Calculated properties

According to DFT-r2SCAN, Zr8H9 (Fm-3m, No. 225) has a density of 5.73 g/cm³, a cohesive energy of 4.34 eV/atom and a states at Fermi level of 0.547 per eV per atom. According to DFT-r2SCAN, Ni3MnFe2O8 (R3m) has a density of 5.57 g/cm³, an energy above competing phases of 104 meV/atom, a cohesive energy of 5.01 eV/atom and a states at Fermi level of 0.47 per eV per atom. At the DFT-r2SCAN level, NdRhSb (P-62m, No. 189) shows a density of 9.15 g/cm³, an energy above competing phases of 67 meV/atom and a states at Fermi level of 0.52 per eV per atom. At the DFT-r2SCAN level, Lu4Mn (P-3m1, No. 164) shows a density of 9.46 g/cm³, a cohesive energy of 3.99 eV/atom and a states at Fermi level of 1.006 per eV per atom. At the DFT-PBE level, Sr2Au3P2I (R-3m) shows a density of 7.45 g/cm³, an energy above competing phases of 106 meV/atom and a cohesive energy of 3.35 eV/atom. At the DFT-r2SCAN level, MnTiO4 (Pmn21) shows a density of 4.71 g/cm³, an energy above competing phases of 14 meV/atom and a cohesive energy of 5.87 eV/atom. At the DFT-r2SCAN level, Na8Tl3In3Ga2 (R3m) shows a density of 5.55 g/cm³, a cohesive energy of 1.90 eV/atom and a states at Fermi level of 0.18 per eV per atom. According to DFT-r2SCAN, K4CuO4 (P-42_1c, No. 114) has a density of 2.92 g/cm³ and a cohesive energy of 3.17 eV/atom.